Simulation summary

With r2SCAN-L, we obtain for Mg3Y3Au2Ga (#189) (remark: doubtful) a N(E) within ~0.2 eV of EF of 0.614 states/eV per atom.
With r2SCAN meta-GGA, we obtain for a tetragonal AgTaO3(100) slab (film 11.0 angstroms in thickness) a valence band maximum below the vacuum level of 6.36 eV.
With HSE06 hybrid DFT, we obtain for Sb at the Bi position (Sb_Bi) in Pd6ZnBi (#123) (1 of 4 replaced) a ΔE_sub of -0.53 eV.
With r2SCAN meta-GGA, we obtain for a neutral Fe antisite on the Ni site (Fe_Ni) (next to 4 B, 1 Fe and 10 Ni) in FeNi3B2 (#5) (36 atoms per supercell, pure elements as reference) (remark: doubtful: it includes the strain energy of another functional's geometry) a ΔEf of 0.41 eV.